First-principles data

At the r2SCAN+rVV10 level, a single adsorbed tantalum atom on (100)-oriented copper strained 3% in biaxial tension (remark: the adatom is metastable, as it's lower once it enters or rearranges the surface; functionals disagree on its spin) shows a closest Cu separation at the energetically most favourable adsorption site of 2.44 Å, an adatom height at the lowest-energy site, relative to the outermost atom of the clean surface of 1.43 Å, a q_Bader at the most stable adsorption site of 0.72 e and an adatom local spin magnetic moment, magnitude, by Hirshfeld analysis at the energetically most favorable site of 1.23 Bohr magnetons.